First-principles data

Q: What does r2SCAN+rVV10 give for SiH₂Cl₂ on Ge(111) terminated by one Cl atom per surface Ge atom (molecular adsorption, coverage 0.80 nm⁻²)?
A: The distortion energy of the surface on adsorption is 0.00 eV, the molecular deformation energy on adsorption is 0.00 eV, the interaction energy between the deformed adsorbate and the deformed surface is -0.24 eV, the E_ads,nl (nonlocal dispersion part of the adsorption energy) is -0.17 eV, the zero-point vibrational energy difference upon adsorption is 0.01 eV and the maximum adsorbate vibrational wavenumber (harmonic approximation) is 2277 cm-1.

Task: estimate the r2SCAN+rVV10 result for C2H6 adsorbed on hydroxylated bixbyite In2O3(111), with 3.4 bridging OH per nm² (coverage 0.56 per nm², intact).
Answer: distortion energy of the surface on adsorption 0.00 eV, molecular deformation energy on adsorption 0.01 eV, interaction energy between the deformed adsorbate and the deformed surface -0.40 eV and E_ads,nl (nonlocal dispersion part of the adsorption energy) -0.22 eV

Q: What does r2SCAN+rVV10 give for SiMe3Cl adsorbed on bare amorphous HfO2 (molecular adsorption, coverage 0.84 nm⁻²) (remark: one small patch, and a learned potential made the glass; at best metastable, as a reacted form is lower in r2SCAN+rVV10)?
A: The distortion energy of the surface on adsorption is 0.15 eV, the molecular deformation energy on adsorption is 0.14 eV, the interaction energy between the deformed adsorbate and the deformed surface is -1.37 eV and the E_ads,nl (nonlocal dispersion part of the adsorption energy) is -0.38 eV.